{"formula": "orthorhombic LiH2AsO4", "sg": "Pna2_1, orthorhombic", "case": "electron transport", "xc": "r2SCAN + SOC", "thermoelectric power (TEP) at 300 K with doping of 1e+18 per cubic centimetre [μV/K]": -425, "thermoelectric power (TEP) at 300 K with doping of 1e+19 per cubic centimetre [μV/K]": -232, "thermoelectric power (TEP) at 300 K with doping of 1e+20 per cubic centimetre [μV/K]": -79}
{"formula": "tetragonal LaYO2Te", "sg": "I4mm, tetragonal", "xc": "DFT-r2SCAN", "max. EO coefficient rij [pm/V]": 1.89, "maximum n³r [pm/V]": 24.4, "highest n³r normalized by the relative permittivity in the field direction [pm/V]": 1.61}